| Compound | Symmetry | Case | Theory | Remark | Result |
|---|---|---|---|---|---|
| PbMg₂S₃(11-20) | #164 | 5.7 Å thin film | HLE17 | - | ionization potential 5.50 eV |
| Ba2IrCu | R3m | Au substituting for Cu, 1 in 7 | DFT-HSE06 | - | D(E) averaged from about 0.4 eV below to about 0.4 eV above E_F 0.510 states/eV per atom |
| Sn₂Pb₆Se₇Te | #6 | neutral Sn self-interstitial, pure-element reservoirs, 32-atom supercell | MACE-MPA-0 (machine-learned potential) | - | ΔE_f 1.59 eV |
| In₃Au₃Sb(11-20) | #148 | 8.3 Å thin film | DFT-PBEsol | - | calculated E_g 0.00 eV |
| BeZnTe2 | Cm | - | DFT-PBEsol | - | average volume per atom 24.8 Å^3/atom |
| Fe2Ir | C2/m | - | DFT-PBEsol | doubtful: it relaxed to a cell whose proportions differ from the given one's by over 8% | heat of formation 0.01 eV/atom |
| Au₃Sb₂ | - | slab cut parallel to the (0001) plane, around 8 Å in thickness | HISS | doubtful: the k-mesh, or the interpolation on it, may be too coarse | vacuum work function 4.09 eV |
| CuAg₈ | - | slab cut parallel to the (100) plane, approximately 9 Å thick, {731} in cubic notation, with zinc replacing the outermost silver | BEEF-vdW | - | D(E) averaged from about 0.2 eV below to about 0.2 eV above E_F 0.284 states/eV per atom |
| BeHg3Zn2Te6 | Cm | neutral Zn vacancy (site 1 of 2), 36-atom cell | DFT-r2SCAN | - | average displacement of first-nearest-neighbor atoms away from the defect site -0.072 Å; maximum displacement of a host atom from its unrelaxed position 0.214 Å |
| GaIn₃Sc₂N₆ | #12 | - | PET-OMAD-S (machine-learned potential) | without LO-TO splitting | highest optical phonon frequency at Γ 565 cm-1 |
| 3R graphite (carbon) | - | Li on a lattice site, on 1 of 64 sublattice sites | DFT-r2SCAN | doubtful: it includes the strain energy of another functional's geometry | substitution energy E_sub 6.54 eV |
| SrGe₂As₂ | - | neutral vacant Sr site in a sheet, 35-atom supercell | revTPSS | - | calculated maximum bandgap in the neighbourhood of the Fermi energy 0.548 eV; calculated highest occupied to lowest unoccupied eigenvalue gap 0.000 eV |
| AlYN₂ | #115 | neutral antisite Y on the Al sublattice, 32-atom supercell | DD-RSH-CAM | - | calculated maximum bandgap in the neighbourhood of the Fermi energy 2.438 eV; calculated highest occupied to lowest unoccupied eigenvalue gap 2.438 eV |
| Sc₅GeSeS₄ | #12 | - | PET-OMAD-S (machine-learned potential) | - | VRH shear modulus G 50.35 GPa; Young's modulus E in the Hill approximation 123.7 GPa; ω_max(Γ) of the simulation cell 305.8 cm-1; enthalpy of mixing ΔH_mix from the C2/m end members Sc₅GeSe₅ and Sc₅GeS₅ -1.376 meV/atom; VRH Poisson's ratio 0.229; longitudinal wave speed c_L in a polycrystal 6.065 km/s |
| V4AgGaC2 | P-6m2 | (11-20) surface, 7.2 Å film | DFT-HSE06 | - | D(E) averaged from about 0.2 eV below to about 0.2 eV above E_F 0.388 states/eV per atom |
| Hf₂AgLi₃Ba₄S₁₀ | #1 | - | DFT-r2SCAN | doubtful: it includes the strain energy of another functional's geometry | enthalpy of mixing ΔH_mix from the C2/m end members Ba₂Li₂HfS₅ and Ba₂Ag₂HfS₅ 2.416 meV/atom |